Computed values

DD-RSH-CAM run on Hg2CdZnS4 in I-42m, Zn vacancy finished: transition level (+4/+2) above Ev = 0.63 eV, transition level (+4/+2) below Ec = 1.11 eV, transition level (+2/0) above Ev = 0.93 eV, transition level (+2/0) below Ec = 0.80 eV, transition level (0/−2) above Ev = 1.15 eV, transition level (0/−2) below Ec = 0.58 eV
r2SCAN+rVV10 with HSE06 band edges run on BiSr4I5 in No. 12, C substituting for Bi (C_Bi) (remark: further charges may be stable) finished: acceptor level (0/−1) above Ev = 0.79 eV, acceptor level (0/−1) below Ec = 1.19 eV
r2SCAN+rVV10 with HSE06 band edges run on ordered CdTe0.25Se0.75 in No. 215, Ho substituting for Cd (Ho_Cd) (remark: further charges may be stable; 4f levels left out) finished: donor level (+1/0) above Ev = 1.39 eV, donor level (+1/0) below Ec = 0.01 eV
HSE run on AgLaBaSe2S in No. 63, Zr substituting for La (Zr_La) (remark: further charges may be stable) finished: donor level (+1/0) above Ev = 2.00 eV, donor level (+1/0) below Ec = 0.31 eV
HSE run on ordered Mg0.5Zn0.5Se in No. 156, Se-on-Zn antisite defect (Se_Zn) finished: double donor level (+2/+1) above Ev = 0.31 eV, double donor level (+2/+1) below Ec = 2.46 eV, donor level (+1/0) above Ev = 0.69 eV, donor level (+1/0) below Ec = 2.08 eV, transition level (0/−2) above Ev = 2.02 eV, transition level (0/−2) below Ec = 0.75 eV
HSE run on Be2ZnS3 in No. 43, N substituting for S (N_S), Wyckoff position 16b at (0.02, 0.42, 0.62) (remark: further charges may be stable) finished: transition level (+1/−1) above Ev = 0.37 eV, transition level (+1/−1) below Ec = 3.73 eV
r2SCAN+rVV10 with HSE06 band edges run on ThSrRb2S4 in No. 10, La substituting for Sr (La_Sr) (remark: further charges may be stable) finished: donor level (+1/0) above Ev = 2.89 eV, donor level (+1/0) below Ec = 0.32 eV
HSE run on 4H-SiC, As–Be complex (As_Si–Be_Si) finished: acceptor level (0/−1) above Ev = 0.71 eV, acceptor level (0/−1) below Ec = 2.43 eV
DD-RSH-CAM run on double perovskite NbDySr2O6, O-site vacancy (V_O), Wyckoff 4e, x = 0.18, y = 0.02, z = 0.27 (remark: further charges may be stable; 4f levels left out) finished: double donor level (+2/+1) above Ev = 4.49 eV, double donor level (+2/+1) below Ec = 1.67 eV, donor level (+1/0) above Ev = 5.24 eV, donor level (+1/0) below Ec = 0.92 eV
r²SCAN run on monoclinic HfO2 in P21/c, S on O's site next to interstitial N (remark: S_O–N_i(+1) can rearrange into a lower defect; S_O–N_i(-1) can rearrange into a lower defect; S_O–N_i can rearrange into a lower defect; a level of S_O–N_i may be missing) finished: transition level (+1/−1) above Ev = 2.33 eV
DD-RSH-CAM run on Ag2BeSiSe4 in I-4, Se vacancy finished: transition level (+2/0) above Ev = 0.98 eV, transition level (+2/0) below Ec = 1.92 eV, acceptor level (0/−1) above Ev = 2.52 eV, acceptor level (0/−1) below Ec = 0.38 eV, double acceptor level (−1/−2) above Ev = 2.64 eV, double acceptor level (−1/−2) below Ec = 0.26 eV
r2SCAN+rVV10 with HSE06 band edges run on ZnMoTeO6 in P21212, interstitial O finished: double donor level (+2/+1) above Ev = 0.84 eV, double donor level (+2/+1) below Ec = 3.29 eV, donor level (+1/0) above Ev = 1.08 eV, donor level (+1/0) below Ec = 3.05 eV, transition level (0/−2) above Ev = 2.35 eV, transition level (0/−2) below Ec = 1.78 eV
HSE run on ordered Ga0.2Al0.8P in No. 44, Mg substituting for Al (Mg_Al), crystallographic site 4d, (x, y, z) = (0, 0.2, 0.0) finished: acceptor level (0/−1) above Ev = 0.07 eV, acceptor level (0/−1) below Ec = 2.20 eV
r2SCAN with HSE06 band edges run on BiAgSCl2 in No. 63, Sr substituting for Ag (Sr_Ag) finished: donor level (+1/0) above Ev = 1.96 eV, donor level (+1/0) below Ec = 0.00 eV
r2SCAN with HSE06 band edges run on Mg2CaN2 in No. 164, Mg self-interstitial (Mg_i) (remark: further charges may be stable) finished: double donor level (+2/+1) above Ev = 3.19 eV, double donor level (+2/+1) below Ec = 0.06 eV, donor level (+1/0) above Ev = 3.24 eV, donor level (+1/0) below Ec = 0.02 eV
r2SCAN+rVV10 with HSE06 band edges run on AlSr2GeP in No. 11, N substituting for Ge (N_Ge) finished: donor level (+1/0) above Ev = 0.48 eV, donor level (+1/0) below Ec = 0.21 eV, acceptor level (0/−1) above Ev = 0.56 eV, acceptor level (0/−1) below Ec = 0.12 eV
HSE run on Ga5P3Se3 in Pmm2, interstitial H finished: transition level (+1/−1) above Ev = 1.36 eV, transition level (+1/−1) below Ec = 0.23 eV
PBE0 run on sinoite (Si2N2O), nitrogen–silicon divacancy (V_N–V_Si) (remark: v_N–v_Si(-1) can rearrange into a lower defect; v_N–v_Si(-2) can rearrange into a lower defect; v_N–v_Si can rearrange into a lower defect) finished: double acceptor level (−1/−2) above Ev = 3.51 eV
HSE run on α-Al2O3, Mg–vacancy complex (Mg_Al–V_Al) (remark: Mg_Al–v_Al(+1) can rearrange into a lower defect; the host may rearrange around Mg_Al–v_Al(+1); Mg_Al–v_Al(0) can rearrange into a lower defect; Mg_Al–v_Al can rearrange into a lower defect) finished: donor level (+1/0) above Ev = 1.09 eV, donor level (+1/0) below Ec = 7.02 eV
DD-RSH-CAM run on luzonite Ga0.75Al0.25As, As-site vacancy (V_As) (remark: further charges may be stable) finished: transition level (+3/+1) above Ev = 0.23 eV, transition level (+3/+1) below Ec = 1.61 eV, transition level (+1/−1) above Ev = 0.93 eV, transition level (+1/−1) below Ec = 0.91 eV, transition level (−1/−3) above Ev = 1.62 eV, transition level (−1/−3) below Ec = 0.22 eV
HSE run on cubic Y2O3 in Ia-3, Ge on Y's site next to interstitial O finished: double donor level (+2/+1) above Ev = 0.68 eV, double donor level (+2/+1) below Ec = 4.98 eV
r2SCAN with HSE06 band edges run on PdCuBiSe3 in No. 19, F substituting for Se (F_Se), Wyckoff site 4a, x = 0.23, y = 0.13, z = 0.91 finished: transition level (+1/−1) above Ev = 0.75 eV, transition level (+1/−1) below Ec = 0.25 eV
r2SCAN+rVV10 with HSE06 band edges run on Ba2MgBiSb in Cmc21, C on Sb's site finished: donor level (+1/0) above Ev = 0.18 eV, donor level (+1/0) below Ec = 1.01 eV, acceptor level (0/−1) above Ev = 0.68 eV, acceptor level (0/−1) below Ec = 0.51 eV
HSE run on LaNbO4 in I41/a, Mg on La's site finished: double donor level (+2/+1) above Ev = 1.07 eV, double donor level (+2/+1) below Ec = 4.71 eV, transition level (+1/−1) above Ev = 1.26 eV, transition level (+1/−1) below Ec = 4.52 eV
r2SCAN+rVV10 with HSE06 band edges run on Sr4SbAsO in I4mm, Ni on Sr's site, site 4b at 0 0.5 0.16 finished: acceptor level (0/−1) above Ev = 0.50 eV, acceptor level (0/−1) below Ec = 1.24 eV, double acceptor level (−1/−2) above Ev = 1.31 eV, double acceptor level (−1/−2) below Ec = 0.43 eV
DD-RSH-CAM run on TiSnO3 in P21/m, interstitial Ti finished: transition level (+4/+3) above Ev = 1.43 eV, transition level (+4/+3) below Ec = 2.28 eV
r2SCAN with HSE06 band edges run on AlIn2N3 in No. 36, N-site vacancy (V_N), Wyckoff position 8b at (0.15, 0.18, 0.6) finished: triple donor level (+3/+2) above Ev = 0.34 eV, triple donor level (+3/+2) below Ec = 1.73 eV, double donor level (+2/+1) above Ev = 0.44 eV, double donor level (+2/+1) below Ec = 1.62 eV, donor level (+1/0) above Ev = 2.04 eV, donor level (+1/0) below Ec = 0.02 eV
HSE run on Ruddlesden-Popper Ba2SnO4 in I4/mmm, Ba on Sn's site finished: double acceptor level (−1/−2) above Ev = 2.08 eV, double acceptor level (−1/−2) below Ec = 2.29 eV
HSE run on Ga2Mg2SeS4 in No. 164, Al substituting for Mg (Al_Mg) finished: donor level (+1/0) above Ev = 1.31 eV, donor level (+1/0) below Ec = 0.03 eV
r2SCAN+rVV10 with HSE06 band edges run on bulk Janus 3R-MoSeS, N substituting for Se (N_Se) finished: acceptor level (0/−1) above Ev = 0.08 eV, acceptor level (0/−1) below Ec = 1.29 eV
HSE run on C22H14 in No. 4, N substituting for C (N_C), Wyckoff site 2a, x = 0.4, y = 0.46, z = 0.58 finished: donor level (+1/0) above Ev = 1.30 eV, donor level (+1/0) below Ec = 1.66 eV
HSE run on ordered Cd0.25Zn0.75Te in No. 215, Cd-site vacancy (V_Cd) finished: transition level (+2/0) above Ev = 0.02 eV, transition level (+2/0) below Ec = 2.02 eV, acceptor level (0/−1) above Ev = 0.45 eV, acceptor level (0/−1) below Ec = 1.59 eV, double acceptor level (−1/−2) above Ev = 0.48 eV, double acceptor level (−1/−2) below Ec = 1.56 eV